[r2SCAN on HSE06 geometries] β-silicon nitride, Tc replacing Si (Tc_Si), charge +2, spin 1/2, about Cs symmetry, nucleus: N with 2 Si at 1.79 Å and 1 Tc at 1.85 Å, 1.85 Å from the atom with the most spin (remark: in a test radical the isotropic part was over 25% off the all-electron value): ¹⁴N isotropic hyperfine coupling constant = 10.9 MHz, nitrogen-14 anisotropic hyperfine parameter (A∥ − a)/2 = 10.3 MHz
[PBEsol on HSE06 geometries] aluminum nitride, pair made of an Al vacancy defect and Y replacing Al (Vac_Al–Y_Al), charge -2, spin 1/2, about Cs symmetry, nucleus: N with 3 Al at 1.81 to 2.06 Å and 1 Y at 2.17 Å, 2.91 Å from the atom with the most spin: ¹⁴N isotropic hyperfine coupling constant = 5.64 MHz, nitrogen-14 anisotropic hyperfine parameter (A∥ − a)/2 = 3.47 MHz, ¹⁴N nuclear quadrupole coupling constant = -1.11 MHz, atomic spin population (Voronoi partitioning) = 0.073 electrons
[PBEsol on HSE06 geometries] c-boron nitride, Si replacing B (Si_B), charge 0, spin 1/2, about C3v symmetry, nucleus: N with 4 B at 1.57 Å, 4.67 Å from the atom with the most spin (remark: this charge is never the stable one; the cell is far too small for this state): ¹⁴N isotropic hyperfine coupling constant = 13.8 MHz, nitrogen-14 anisotropic hyperfine parameter (A∥ − a)/2 = 0.02 MHz, ¹⁴N nuclear quadrupole coupling constant = -0.04 MHz, atomic spin population (Voronoi partitioning) = 0.004 electrons
[DFT-HSE06] wurtzite GaN (P63mc), In on Ga's site next to Mn on Ga's site, charge -1, spin 5/2, about Cs symmetry, nucleus: N with 2 Ga at 1.88 to 1.89 Å, 1 Mn at 2.06 Å and 1 In at 2.08 Å, 2.06 Å from the atom with the most spin: ¹⁴N isotropic hyperfine coupling constant = 1.51 MHz, nitrogen-14 anisotropic hyperfine parameter (A∥ − a)/2 = 0.32 MHz, ¹⁴N nuclear quadrupole coupling constant = -1.42 MHz, quadrupolar asymmetry parameter ηQ = 0.02, atomic spin population (Voronoi partitioning) = 0.071 electrons, local s-channel spin population (PAW-sphere projection) = 0.002 electrons
[r2SCAN on HSE06 geometries] baddeleyite-type hafnium oxide, pair made of Nb replacing Hf and N replacing O (Nb_Hf–N_O), charge -1, spin 1/2, on the O site with 4 Hf at a mean 2.20 Å, about C1 symmetry, nucleus: N with 1 Nb at 2.12 Å and 3 Hf at 2.12 to 2.17 Å, part of the defect, 2.12 Å from the atom with the most spin (remark: in a test radical the isotropic part was over 25% off the all-electron value): ¹⁴N isotropic hyperfine coupling constant = -0.65 MHz, nitrogen-14 anisotropic hyperfine parameter (A∥ − a)/2 = 1.34 MHz
[PBEsol on HSE06 geometries] disilicon dinitride oxide (Cmc21), pair made of an O antisite on the N site and F replacing O (O_N–F_O), charge +1, spin 1/2, about C1 symmetry, nucleus: N with 3 Si at 1.71 to 1.75 Å, 1.71 Å from the atom with the most spin (remark: this charge is never the stable one): ¹⁴N isotropic hyperfine coupling constant = 20.8 MHz, nitrogen-14 anisotropic hyperfine parameter (A∥ − a)/2 = 2.76 MHz, ¹⁴N nuclear quadrupole coupling constant = -2.00 MHz, atomic spin population (Voronoi partitioning) = 0.055 electrons
[DD-PBE0 on HSE06 geometries] rutile SnO2 (P42/mnm), Ga on Sn's site next to N on O's site, charge -1, spin 1/2, about C2v symmetry, nucleus: N with 1 Ga at 2.03 Å and 2 Sn at 2.11 Å, part of the defect and with the most spin: ¹⁴N isotropic hyperfine coupling constant = 30.3 MHz, nitrogen-14 anisotropic hyperfine parameter (A∥ − a)/2 = 41.5 MHz, ¹⁴N nuclear quadrupole coupling constant = 4.22 MHz, atomic spin population (Voronoi partitioning) = 0.942 electrons
[r2SCAN on HSE06 geometries] magnesium oxide, pair made of N replacing O and N replacing O (N_O–N_O), charge -1, spin 1/2, about D2h symmetry, nucleus: N with 6 Mg at 2.09 to 2.12 Å, part of the defect and with the most spin, mean of 2 alike (remark: in a test radical the isotropic part was over 25% off the all-electron value): ¹⁴N isotropic hyperfine coupling constant = 27.4 MHz, nitrogen-14 anisotropic hyperfine parameter (A∥ − a)/2 = 21.4 MHz